Task: estimate the MACE-MPA-0 (machine-learned potential) result for a (100)-oriented surface of TaNbN (space group P4/nmm, #129) (7.8 Å slab).
Answer: surface energy 2.1 J/m2

Task: estimate the r²SCAN result for the (0001) surface of hcp Cu (space group P63/mmc) (22.7 Å film).
Answer: surface energy 1.6 J/m2
Experimentally, Cu (Fm-3m) has a mean surface energy of 1.725 J/m².

Q: What does GGA-PBE give for a (0001)-oriented surface of phenacite-type Ge<sub>3</sub>N<sub>4</sub> (4.6 Å slab) (remark: doubtful: it includes the strain energy of another functional's geometry)?
A: The surface energy is 1.9 J/m2.

Q: What does GGA-PBEsol give for a (0001)-oriented surface of Pr<sub>2</sub>O<sub>3</sub> (space group P-3m1, #164) (5.9 Å slab) (remark: doubtful)?
A: The surface energy is 0.9 J/m2.

Q: What does GGA-PBEsol give for the (110) surface of MnTe (space group Fm-3m) (5.9 Å film) (remark: not the ground state)?
A: The surface energy is 0.7 J/m2.

Task: estimate the GGA-PBEsol result for a (010)-oriented surface of Sb2SSeTe (space group P21/m) (8.1 Å thick film).
Answer: surface energy 0.3 J/m2

Q: What does WC give for a (11-20)-oriented surface of TaNbC (space group P3m1, #156) (9.3 Å slab) (remark: doubtful: it includes the strain energy of another functional's geometry)?
A: The surface energy is 3.5 J/m2.

Q: What does MACE-MPA-0 (machine-learned potential) give for the (110) surface of Fe5CoNi4 (space group P2/m) (6.4 Å film)?
A: The surface energy is 2.5 J/m2.